Simulation summary

rev-vdW-DF2//r2SCAN+rVV10 gives tricarbonyl(trimethylenemethane)ruthenium adsorbed on a full inhibitor layer of CF3C2H4SH (bound by CF3C2H4SH → C3H4SF3* + ½ H2; 5.6 per nm²) on clean TiN (100) facet (in-plane cell area 1.78 nm²) (remark: not checked against measurements) a molecular adsorption energy (negative if bound) of -0.22 eV. ωB97M-V//r2SCAN+rVV10 gives H2 adsorbed on OH-terminated a-HfO2 (6.7 groups/nm²) following O–H* + Mo[N(CH3)2]4(g) → O–Mo[N(CH3)2]3* + HN(CH3)2(g) (in-plane cell area 1.19 nm²) (remark: not checked against measurements; one patch of a glass that a learned potential made; the precursor's own reaction is doubtful) a molecular adsorption energy (negative if bound) of -0.13 eV.